First-principles data

Ba2ZnN2 (I4/mmm), Zn on N's site | r2SCAN with HSE06 band edges (remark: further charges may be stable) | (+2/+3) defect level above the top of the valence band 0.62 eV | (+2/+3) defect level below the bottom of the conduction band 0.66 eV | (+1/+2) defect level above the top of the valence band 0.86 eV | (+1/+2) defect level below the bottom of the conduction band 0.42 eV
anatase TiO2 (I41/amd), Y on Ti's site next to Y on Ti's site | r²SCAN (remark: the host may rearrange around Y_Ti–Y_Ti(+2); the host may rearrange around Y_Ti–Y_Ti(+1)) | (+1/+2) defect level above the top of the valence band 0.04 eV
CrO3 (Ama2), As on Cr's site | HSE06 | (+1/+2) defect level above the top of the valence band 1.12 eV | (+1/+2) defect level below the bottom of the conduction band 2.29 eV | (0/+1) defect level above the top of the valence band 1.83 eV | (0/+1) defect level below the bottom of the conduction band 1.58 eV | (-1/0) defect level above the top of the valence band 2.12 eV | (-1/0) defect level below the bottom of the conduction band 1.29 eV
orthorhombic perovskite barium titanium oxide, point defect Cl_O, site 4e at 0.5 0.24 0.27 | HSE06 (remark: further charges may be stable; By its imaginary polar vibration the perfect crystal would distort at 0 K, and these numbers are for the undistorted form) | (0/+1) defect level above the top of the valence band 3.36 eV | (0/+1) defect level below the bottom of the conduction band 0.55 eV
GaN4PZn2 (I-4, #82), point defect H_i | DD-RSH-CAM | (-1/+1) defect level above the top of the valence band 3.54 eV | (-1/+1) defect level below the bottom of the conduction band 0.92 eV
ordered CaSe0.2S0.8 (C2/m, #12), point defect Cl_S, site 4i at 0.4 0 0.1 | HSE06 | (0/+1) defect level above the top of the valence band 3.18 eV | (0/+1) defect level below the bottom of the conduction band 0.05 eV
tin(II) oxide carbodiimide (Pccn, #56), point defect Si_N | HSE06 | (+2/+3) defect level above the top of the valence band 0.87 eV | (+2/+3) defect level below the bottom of the conduction band 1.13 eV
I5Rb3Tl2 (C2/m, #12), point defect H_i | HSE06 | (-1/+1) defect level above the top of the valence band 1.82 eV | (-1/+1) defect level below the bottom of the conduction band 1.99 eV